compound, space group, theory, r.m.s. amplitude of vibration of nickel parallel to the a axis at 298 K [angstrom], "Ni rms displacement from equilibrium along b, ⟨u_b²⟩^(1/2), at 298 K [angstrom]", Ni c-axis RMS displacement at 298 K [angstrom]
TbMgNi, Cmcm, r2SCAN meta-GGA, 0.106, 0.113, 0.098